DFT results

| crystal | symmetry | system | functional | result |
|---|---|---|---|---|
| CS2 | Cmce | - | HSE06 hybrid DFT | computed minimum direct band gap 3.85 eV |
| NbSeS | R3m, #160 | - | r2SCAN+rVV10 | sliding energy barrier 2.03 meV/Å²; interlayer sliding barrier (at the harder gap if there are two) 2.03 meV/Å² |
| YGeTe3 | P21/m, #11 | (001) surface plane | r2SCAN meta-GGA | surface energy γ 0.05 J m-2 |
| Bi8V7MoO32 | C2, #5 | - | r2SCAN meta-GGA | average volume per atom 13.3 Å³ per atom |